Simulation summary

Task: estimate the r2SCAN meta-GGA result for 193Ir Mössbauer spectroscopy of Sc11Ir4In9 (space group No. 65).
Answer: quadrupole splitting (Ir) 4.60 mm/s, field gradient Vzz (Ir) 27.1 ×10²¹ V/m² and field gradient's asymmetry (Ir) 0.80

Q: What does r2SCAN+rVV10 give for LaPtSb (space group P3m1)?
A: The field gradient Vzz (Pt) is 38.8 ×10²¹ V/m² and the field gradient's asymmetry (Pt) is 0.00.